{"formula": "diamond cubic Si", "sg": "Fd-3m", "case": "Zn on Si's site next to interstitial Cu, charge 0, spin 1/2, about Cs symmetry, nucleus: Si with 3 Si at 2.34 to 2.36 Å, 1 Zn at 2.42 Å and 1 Cu at 2.64 Å, 3.93 Å from the atom with the most spin", "xc": "r²SCAN on HSE06 geometries", "net unpaired spin inside the atomic Voronoi polyhedron [electrons]": 0.004}